* elementary step CHCHCHCCHCH* + * → CHCHCCH* + C$_{2}$H$_{2}$* on Ru(10$\bar{1}$1): harmonic transition-state theory on optB88-vdW//rev-vdW-DF2 (remark: the same calculation in rev-vdW-DF2 missed its lab check on barriers) lg(k$_{fwd}$/s⁻¹) at 200 °C 6.2, lg(k$_{fwd}$/s⁻¹) at 300 °C 7.4, lg(k$_{fwd}$/s⁻¹) at 400 °C 8.3, log10 of the backward rate constant in site⁻¹ s⁻¹ at 300 °C and unit coverages 4.4
* decomposition of surface-bound CH$_{3}$CH$_{2}$CHC to surface-bound CH$_{3}$CHCHC and hydrogen adatom on Co(0001): harmonic transition-state theory on r2SCAN+rVV10//rev-vdW-DF2 (remark: the same calculation in rev-vdW-DF2 missed its lab check on barriers) lg(k$_{fwd}$/s⁻¹) at 200 °C 6.1, lg(k$_{fwd}$/s⁻¹) at 300 °C 7.2, lg(k$_{fwd}$/s⁻¹) at 400 °C 8.0, log10 of the backward rate constant in site⁻¹ s⁻¹ at 300 °C and unit coverages 5.6
* the reaction Ir(CH2CHCHCH2)(Cp)* + O* → Ir(CH2CHCHCH2)* + cyclo[CH(O)CHCHCHCH]* on Ir(111): harmonic transition-state theory on rev-vdW-DF2 (remark: this method missed its lab check on barriers; the path may rise further; only an estimate, as no saddle converged) log10(k$_{f}$/s⁻¹) at 200 °C, per site at unit coverages 3.1, log10(k$_{f}$/s⁻¹) at 300 °C, per site at unit coverages 4.7, log10(k$_{f}$/s⁻¹) at 400 °C, per site at unit coverages 5.9, log10 of the backward rate constant in site⁻¹ s⁻¹ at 300 °C and unit coverages -16.9
* reaction Mo(N(CH3)2)* + H* → Mo* + HN(CH3)2* on Si-terminated tetragonal MoSi2(112): harmonic transition-state theory on optB88-vdW//rev-vdW-DF2 (remark: the same calculation in rev-vdW-DF2 missed its lab check on barriers; the saddle is only one stage's, and another may be higher; DFT didn't follow the whole path) log10(k$_{f}$/s⁻¹) at 200 °C, per site at unit coverages -3.3, log10(k$_{f}$/s⁻¹) at 300 °C, per site at unit coverages -0.3, log10(k$_{f}$/s⁻¹) at 400 °C, per site at unit coverages 1.8, log10 of the backward rate constant in site⁻¹ s⁻¹ at 300 °C and unit coverages 6.8
* the reaction CCHCHCHCO* → CHCHCHC* + CO* on Ni(111): harmonic transition-state theory on RPBE//rev-vdW-DF2 lg(k$_{fwd}$/s⁻¹) at 200 °C 9.2, lg(k$_{fwd}$/s⁻¹) at 300 °C 10.0, lg(k$_{fwd}$/s⁻¹) at 400 °C 10.5, log10 of the backward rate constant in site⁻¹ s⁻¹ at 300 °C and unit coverages 2.2
* Ta(CH$_{3}$O)$_{2}$(NH$_{3}$)* → Ta(CH$_{3}$O)(NH$_{3}$)* + CH$_{3}$O* on TaN(10$\bar{1}$1) (ε phase, N-term.): harmonic transition-state theory on r2SCAN+rVV10//rev-vdW-DF2 (remark: the same calculation in rev-vdW-DF2 missed its lab check on barriers) lg(k$_{fwd}$/s⁻¹) at 200 °C 4.6, lg(k$_{fwd}$/s⁻¹) at 300 °C 6.2, lg(k$_{fwd}$/s⁻¹) at 400 °C 7.3, log10 of the backward rate constant in site⁻¹ s⁻¹ at 300 °C and unit coverages 3.9
* dissociation of adsorbed CHCHCHCHCH into CHCHCHCCH* and H* on Si-terminated NbSi$_{2}$(10$\bar{1}$2): harmonic transition-state theory on optB88-vdW//rev-vdW-DF2 (remark: the same calculation in rev-vdW-DF2 missed its lab check on barriers) lg(k$_{fwd}$/s⁻¹) at 200 °C 6.0, lg(k$_{fwd}$/s⁻¹) at 300 °C 7.2, lg(k$_{fwd}$/s⁻¹) at 400 °C 8.1, log10 of the backward rate constant in site⁻¹ s⁻¹ at 300 °C and unit coverages 2.3
* the reaction RhF2* + H* → RhF* + HF* on Rh(111): harmonic transition-state theory on RPBE//rev-vdW-DF2 (remark: the saddle is only one stage's, and another may be higher; DFT didn't follow the whole path) log10(k$_{f}$/s⁻¹) at 200 °C, per site at unit coverages 5.3, log10(k$_{f}$/s⁻¹) at 300 °C, per site at unit coverages 6.8, log10(k$_{f}$/s⁻¹) at 400 °C, per site at unit coverages 7.8, log10 of the backward rate constant in site⁻¹ s⁻¹ at 300 °C and unit coverages 4.1
* dissociation step *AlH(CH$_{3}$) → *AlH + *CH$_{3}$ on the (110) facet of NiAl terminated by both Al and Ni: harmonic transition-state theory on r2SCAN+rVV10//rev-vdW-DF2 (remark: the same calculation in rev-vdW-DF2 missed its lab check on barriers) lg(k$_{fwd}$/s⁻¹) at 200 °C 0.5, lg(k$_{fwd}$/s⁻¹) at 300 °C 2.4, lg(k$_{fwd}$/s⁻¹) at 400 °C 3.8, log10 of the backward rate constant in site⁻¹ s⁻¹ at 300 °C and unit coverages 10.3
* decomposition of surface-bound AlH$_{3}$Cl to surface-bound AlH$_{2}$Cl and hydrogen adatom on Cu(111): harmonic transition-state theory on r2SCAN+rVV10//rev-vdW-DF2 (remark: the same calculation in rev-vdW-DF2 missed its lab check on barriers) lg(k$_{fwd}$/s⁻¹) at 200 °C 12.5, lg(k$_{fwd}$/s⁻¹) at 300 °C 12.6, lg(k$_{fwd}$/s⁻¹) at 400 °C 12.6, log10 of the backward rate constant in site⁻¹ s⁻¹ at 300 °C and unit coverages 11.5
* dissociation step *Ti(NH$_{3}$)Br$_{2}$ → *TiBr$_{2}$ + *NH$_{3}$ on the (100) facet of TiN terminated by both N and Ti: harmonic transition-state theory on RPBE//rev-vdW-DF2 lg(k$_{fwd}$/s⁻¹) at 200 °C 9.1, lg(k$_{fwd}$/s⁻¹) at 300 °C 9.7, lg(k$_{fwd}$/s⁻¹) at 400 °C 10.1, log10 of the backward rate constant in site⁻¹ s⁻¹ at 300 °C and unit coverages 10.6
* MoNI$_{2}$* + H* → MoNI* + HI* on the Mo/N-terminated β-Mo$_{2}$N(001) surface: harmonic transition-state theory on optB88-vdW//rev-vdW-DF2 (remark: the same calculation in rev-vdW-DF2 missed its lab check on barriers; only an estimate, as no saddle converged) log10(k$_{f}$/s⁻¹) at 200 °C, per site at unit coverages -8.0, log10(k$_{f}$/s⁻¹) at 300 °C, per site at unit coverages -4.4, log10(k$_{f}$/s⁻¹) at 400 °C, per site at unit coverages -1.8, log10 of the backward rate constant in site⁻¹ s⁻¹ at 300 °C and unit coverages 10.9
* decomposition of surface-bound BF$_{2}$ to surface-bound BF and fluorine adatom on Mo(321): harmonic transition-state theory on rev-vdW-DF2 (remark: this method missed its lab check on barriers) lg(k$_{fwd}$/s⁻¹) at 200 °C 11.5, lg(k$_{fwd}$/s⁻¹) at 300 °C 11.7, lg(k$_{fwd}$/s⁻¹) at 400 °C 11.8, log10 of the backward rate constant in site⁻¹ s⁻¹ at 300 °C and unit coverages 1.4
* decomposition of adsorbed W((CH$_{3}$)$_{3}$CN)2 to adsorbed W((CH$_{3}$)$_{3}$CN) and adsorbed (CH$_{3}$)$_{3}$CN on the (110) surface of tungsten: harmonic transition-state theory on RPBE//rev-vdW-DF2 (remark: no saddle, and the path may rise further) lg(k$_{fwd}$/s⁻¹) at 200 °C 0.9, lg(k$_{fwd}$/s⁻¹) at 300 °C 2.9, lg(k$_{fwd}$/s⁻¹) at 400 °C 4.4
* reaction Ni(CH2CHCH)(Cp)* → Ni(Cp)* + CH2CHCH* on Ni/Si-terminated NiSi(111): harmonic transition-state theory on RPBE//rev-vdW-DF2 lg(k$_{fwd}$/s⁻¹) at 200 °C 9.9, lg(k$_{fwd}$/s⁻¹) at 300 °C 10.4, lg(k$_{fwd}$/s⁻¹) at 400 °C 10.8, log10 of the backward rate constant in site⁻¹ s⁻¹ at 300 °C and unit coverages 2.1
* Hf(NH)I* dissociation to Hf(NH)* + I* on the HfN(100) surface exposing both Hf and N: harmonic transition-state theory on optB88-vdW//rev-vdW-DF2 (remark: the same calculation in rev-vdW-DF2 missed its lab check on barriers; the program warned about an electronic state; close to its periodic image, so may depend on the cell's size) lg(k$_{fwd}$/s⁻¹) at 200 °C 4.8, lg(k$_{fwd}$/s⁻¹) at 300 °C 6.1, lg(k$_{fwd}$/s⁻¹) at 400 °C 7.1, log10 of the backward rate constant in site⁻¹ s⁻¹ at 300 °C and unit coverages 11.7